First-principles data

SevenNet-l3i5 (machine-learned potential) predicts that CaFCl (P4/nmm, tetragonal) has a single-crystal elastic constant C44 of 27.20 GPa, a ν (Hill average) of 0.289, a polycrystalline longitudinal sound velocity of 5.002 km s⁻¹, a S-wave velocity of the polycrystalline material of 2.722 km s⁻¹ and a Debye temperature ΘD from the average sound velocity of 346.4 K.
EAM (force field) gives Co2PtNi9 (P4/mmm) a single-crystal elastic constant C44 of 114.3 GPa.
PET-MAD-S 1.6 (machine-learned potential) predicts that Ta3V3GaGe (R3) has a single-crystal elastic constant C44 of 74.57 GPa, a ν (Hill average) of 0.317, a polycrystalline longitudinal sound velocity of 4.741 km s⁻¹, a S-wave velocity of the polycrystalline material of 2.455 km s⁻¹ and a Debye temperature ΘD from the average sound velocity of 329.6 K.
PET-OMat-S (machine-learned potential) gives Zn2Na2CSe (P4mm, tetragonal) a single-crystal elastic constant C44 of 3.54 GPa, a ν (Hill average) of 0.359, a polycrystalline longitudinal sound velocity of 3.844 km s⁻¹, a S-wave velocity of the polycrystalline material of 1.803 km s⁻¹ and a Debye temperature ΘD from the average sound velocity of 229.3 K.
PET-OMat-S (machine-learned potential) predicts that PbNiTh (P-62m, hexagonal) has a single-crystal elastic constant C44 of 35.52 GPa, a ν (Hill average) of 0.352, a polycrystalline longitudinal sound velocity of 3.314 km s⁻¹, a S-wave velocity of the polycrystalline material of 1.583 km s⁻¹ and a Debye temperature ΘD from the average sound velocity of 186.8 K.
PW91 gives fcc Ti a single-crystal elastic constant C44 of 58.60 GPa, a ν (Hill average) of 0.357, a polycrystalline longitudinal sound velocity of 5.807 km s⁻¹, a S-wave velocity of the polycrystalline material of 2.739 km s⁻¹ and a Debye temperature ΘD from the average sound velocity of 355.1 K. As measured, Ti (P63/mmc) has a Poisson's ratio of 0.35 (298 K), a longitudinal speed of sound of 6100 m/s (298 K) and a transverse speed of sound of 3125 m/s, or 3.125 km/s (298 K). As measured, Ti (phase not stated) has a Debye temperature of 420 K (low temperature limit).
PET-OMat-S+D3(BJ) (machine-learned potential) predicts that Ga4TeSe3 (P3m1, trigonal) has a single-crystal elastic constant C44 of 9.05 GPa.
PET-OMat-S (machine-learned potential) gives ZrO2 (P4_2/nmc, tetragonal) a single-crystal elastic constant C44 of 18.50 GPa, a ν (Hill average) of 0.345, a polycrystalline longitudinal sound velocity of 6.464 km s⁻¹, a S-wave velocity of the polycrystalline material of 3.144 km s⁻¹ and a Debye temperature ΘD from the average sound velocity of 465.1 K. As measured, it has a Poisson's ratio of 0.32 (tetragonal, ceramic). As measured, ZrO2 (phase not stated) has a longitudinal speed of sound of 7020 m/s (ceramic, sample density 5.70 g/cm3) and a transverse speed of sound of 3660 m/s (ceramic, sample density 5.70 g/cm3).
GGA-PBE predicts that Al2RhRu (Fm-3m, cubic) (at the lattice parameters of RuCoAl2) has a single-crystal elastic constant C44 of 144.4 GPa, a ν (Hill average) of 0.271, a polycrystalline longitudinal sound velocity of 7.358 km s⁻¹, a S-wave velocity of the polycrystalline material of 4.123 km s⁻¹ and a Debye temperature ΘD from the average sound velocity of 586.6 K.
SevenNet-l3i5 (machine-learned potential) gives Al2GaScO6 (R3, rhombohedral) (R3 ordering, 50% unlike pairs) a single-crystal elastic constant C44 of 89.74 GPa, a maximum zone-centre vibrational frequency of the computational cell of 728.1 1/cm, a total energy with respect to the R3 configuration with 100% unlike-atom pairs of 4.247 meV/atom, a ν (Hill average) of 0.292, a polycrystalline longitudinal sound velocity of 8.602 km s⁻¹ and a S-wave velocity of the polycrystalline material of 4.659 km s⁻¹.
SevenNet-0 (machine-learned potential) predicts that InNbErC (P6_3mc, hexagonal) has a single-crystal elastic constant C44 of 32.53 GPa.
SevenNet-l3i5+D3(BJ) (machine-learned potential) predicts that BiSb3S6 (R3m, rhombohedral) has a single-crystal elastic constant C44 of 30.15 GPa and a ν (Hill average) of 0.302.
PET-MAD-S 1.6 (machine-learned potential) gives NbTiHfN3 (P3m1, trigonal) a single-crystal elastic constant C44 of 174.8 GPa, a ν (Hill average) of 0.266, a polycrystalline longitudinal sound velocity of 6.520 km s⁻¹, a S-wave velocity of the polycrystalline material of 3.681 km s⁻¹ and a Debye temperature ΘD from the average sound velocity of 553.2 K.
rVV10 gives YCl (P-3m1, trigonal) (remark: doubtful: the cell is unstable against strain in DFT) a single-crystal elastic constant C44 of 6.36 GPa and a ν (Hill average) of 0.373.
MACE-MPA-0 (machine-learned potential) predicts that ScBiAl2O6 (P-3m1) has a single-crystal elastic constant C44 of 120.8 GPa, a ν (Hill average) of 0.313, a polycrystalline longitudinal sound velocity of 6.738 km s⁻¹, a S-wave velocity of the polycrystalline material of 3.515 km s⁻¹ and a Debye temperature ΘD from the average sound velocity of 514.6 K.
GGA-PBEsol gives Pd2LaSi3 (P6/mmm, hexagonal) a single-crystal elastic constant C44 of 40.99 GPa, a ν (Hill average) of 0.370, a polycrystalline longitudinal sound velocity of 5.068 km s⁻¹, a S-wave velocity of the polycrystalline material of 2.304 km s⁻¹ and a Debye temperature ΘD from the average sound velocity of 301.3 K.
GFN1-xTB (tight binding) predicts that Co3IrSi4 (R3, rhombohedral) has a single-crystal elastic constant C44 of 67.54 GPa, a ν (Hill average) of 0.336, a polycrystalline longitudinal sound velocity of 5.635 km s⁻¹, a S-wave velocity of the polycrystalline material of 2.802 km s⁻¹ and a Debye temperature ΘD from the average sound velocity of 404.9 K.
GFN1-xTB (tight binding) predicts that Al2InP3 (P3m1, trigonal) has a single-crystal elastic constant C44 of 27.36 GPa, a ν (Hill average) of 0.305, an empirically predicted hardness HV of 4.710 GPa, a polycrystalline longitudinal sound velocity of 5.950 km s⁻¹, a S-wave velocity of the polycrystalline material of 3.154 km s⁻¹ and a Debye temperature ΘD from the average sound velocity of 368.5 K.
SevenNet-l3i5 (machine-learned potential) predicts that Y2Sc2GaN5 (R3m) has a single-crystal elastic constant C44 of 92.53 GPa, a ν (Hill average) of 0.289, a polycrystalline longitudinal sound velocity of 7.529 km s⁻¹, a S-wave velocity of the polycrystalline material of 4.101 km s⁻¹ and a Debye temperature ΘD from the average sound velocity of 586.7 K.
PET-MAD-S 1.6 (machine-learned potential) gives Al3P2As (P3m1, trigonal) a single-crystal elastic constant C44 of 39.55 GPa.
SevenNet-0 (machine-learned potential) gives HfZrPb2O6 (P4/mmm, tetragonal) a single-crystal elastic constant C44 of 59.06 GPa.
PET-OMat-S (machine-learned potential) gives CrZrN2 (P-3m1, trigonal) (remark: not the ground state) a single-crystal elastic constant C44 of 120.4 GPa.
MACE-MPA-0 (machine-learned potential) predicts that SnHfCd2O6 (P4/m, tetragonal) has a single-crystal elastic constant C44 of 63.99 GPa, a ν (Hill average) of 0.308, a polycrystalline longitudinal sound velocity of 5.810 km s⁻¹, a S-wave velocity of the polycrystalline material of 3.060 km s⁻¹ and a Debye temperature ΘD from the average sound velocity of 434.7 K.
SevenNet-l3i5 (machine-learned potential) gives AlGa6Sb7 (R3, rhombohedral) a single-crystal elastic constant C44 of 15.40 GPa.